[r²SCAN] Fe2Al3 in I4/mmm, (101) surface, ending in half a plane of Al over Al and Fe: E_surf = 2.13 J m⁻²
[r²SCAN] NiTi₂S₄(4 0 -1) in C2/m, terminated by S over Ti: E_surf = 0.50 J m⁻²
[r2SCAN+U+rVV10] O1-nickel dioxide(0001) in P-3m1, terminated by O over Ni: E_surf = 0.20 J m⁻²
[r²SCAN] L12 Cu3Al in Pm-3m, (110) surface, ending in half a plane of CuAl over 2 Cu: E_surf = 1.82 J m⁻²
[r²SCAN] ordered Ge₀.₅Si₀.₅S₂(0 0 1) in I-4, terminated by half a layer of Ge over 2 S: E_surf = 0.62 J m⁻²
[r²SCAN] VNiSi(2 1 0) in Pnma, terminated by Si over V: E_surf = 2.23 J m⁻²
[r²SCAN] Bi₂InS₄(1 1 0) in Pbam, terminated by Bi over S: E_surf = 0.25 J m⁻²
[r²SCAN] Fe₅Al₈(1 0 0) in I-43m, terminated by half a layer of Fe over 2 Al: E_surf = 1.70 J m⁻²
[r²SCAN] Cu₄P₃Se₄(0 1 1) in P-1, terminated by Se over Cu: E_surf = 0.11 J m⁻²
[r²SCAN] Mo₃S₃I(10-11) in R-3, terminated by S over I: E_surf = 0.30 J m⁻²
[r2SCAN+rVV10] BaAg₂Te₂(1 0 0) in Pnma, terminated by Ba over Te: E_surf = 0.66 J m⁻²
[r²SCAN] Ba₃CaNb₂O₉ (barium calcium niobate) in P-3m1, (10-10) surface, terminated by half a layer of BaCaO over 2 O: E_surf = 1.07 J m⁻²
[r²SCAN] HoTl₃(1 1 1) in Pm-3m, terminated by HoTl₃ over HoTl₃: E_surf = 0.56 J m⁻²
[r²SCAN] Bi₂TeO₆(0 0 1) in Cmce, terminated by half a layer of O over O: E_surf = 1.11 J m⁻²
[r2SCAN+rVV10] C₁₆H₁₂CoN₆S₂(1 0 0) in C2/c, terminated by half a layer of H over H, C, C, H, C, C, half a layer of H and C: E_surf = 0.15 J m⁻²
[r²SCAN] TbPdGa₂(1 1 0) in Cmcm, terminated by Tb over Pd: E_surf = 1.47 J m⁻²